| Formula | Space group | System | Functional | Result |
|---|---|---|---|---|
| antimony(III) oxyfluoride | Aem2 | - | r2SCAN+D4 | formation energy -1.89 eV/atom |
| NaTaSe2 | P63/mmc | - | r2SCAN+rVV10 | formation energy -1.09 eV/atom |
| Zr2CCl2 | P-3m1 | - | r2SCAN+rVV10 | formation energy -1.79 eV/atom |
| TlTaOI4 | C2 | - | r2SCAN+rVV10 | static dielectric constant 19.1 |
| Rh4GeP | P4/mmm | - | r²SCAN | formation energy -0.64 eV/atom |
| LiCrSnSe4 | P2/m | transition: Néel | PBE force theorem, Monte Carlo | Néel temperature by the force theorem 85 K |
| Sc(IO3)(SeO3) | P3 | - | r²SCAN | volume 15.5 Å³/atom |
| TlIn3I2Br2 | Pmm2 | - | r2SCAN+rVV10 | magnetic moment 0.00 μB/atom |